Calculations on the reaction CHC* → C2* + H* on Ni-terminated δ-Ni2Si(100) (axes b < a < c) with optB88-vdW//rev-vdW-DF2 (remark: the same calculation in rev-vdW-DF2 missed its lab check) yield an activation energy from the adsorbed reactant of 0.99 eV.
Calculations on the Ir(C2H4)(CO)3* fragmentation step giving Ir(CO)3* + C2H4* on an IrAl(110) slab with an Al/Ir mixed termination with rev-vdW-DF2 (remark: this method missed its lab check; the barrier may be too low, as DFT didn't follow the whole path; the barrier may be far too high, as the path may not begin at the reactant's lowest pose) yield an activation energy from the adsorbed reactant of 0.76 eV.
Calculations on PtCl(CO)(ads) → PtCl(ads) + CO(ads) on PtSi(011) with Si termination, axes b < a < c with RPBE//rev-vdW-DF2 yield an activation energy from the adsorbed reactant of 1.32 eV.
With optB88-vdW//rev-vdW-DF2, we obtain for the surface reaction CNH(ads) → NH(ads) + C(ads) on carbon-covered Rh(111) (4.0 C atoms/nm²) (1.01 nm² cell) (remark: the same calculation in rev-vdW-DF2 missed its lab check on clean surfaces' barriers; the barrier may be too high, as the path starts above the reactants' lowest state; the layer rearranges into a higher form than its reference, and a lower one may exist) an activation energy from the adsorbed reactant of 2.02 eV and a transition-state destabilisation relative to the clean surface, both energies referenced to the gas (positive = less stable) of 0.74 eV.
Calculations on BOH* dissociation to OH* + B* at the (110) surface of tungsten with RPBE//rev-vdW-DF2 yield an activation energy from the adsorbed reactant of 1.34 eV.
With optB88-vdW//rev-vdW-DF2, we obtain for the dissociation of adsorbed CHOH into adsorbed CH and OH on the Si-terminated TaSi2(10-12) surface (remark: the same calculation in rev-vdW-DF2 missed its lab check; the surface itself rearranges) an activation energy from the adsorbed reactant of 0.45 eV.
Calculations on the reaction tmm* → CH2C(CH)CH2* + H* on Ru/Si-terminated CsCl-type RuSi(110) (tmm: trimethylenemethane) with RPBE//rev-vdW-DF2 yield an activation energy from the adsorbed reactant of 1.32 eV.
Calculations on *SiClF3 → *SiClF2 + *F on t-MoSi2(112) (tetragonal phase, Si-terminated) with optB88-vdW//rev-vdW-DF2 (remark: the same calculation in rev-vdW-DF2 missed its lab check; only an estimate, as no saddle converged) yield an activation energy from the adsorbed reactant of 0.73 eV and a transition-state energy referenced to the vapour-phase reactant of 0.37 eV.